When the [Ti(C₇H₅O₃)(OH)(H₂O)₃]2+ cation in aqueous media (distorted octahedral, singlet, ligand bound by 1 carboxyl O and 1 phenolic O, protonated at carboxyl O; ligand, in any protonation state: salicylate) is calculated with B3LYP-D4/C-PCM with no outer waters, the O–H bond length of the H with the most positive partial charge is 0.973 Å, the zero-point vibrational energy is 518.0 kJ/mol and the coordination number of titanium is 6.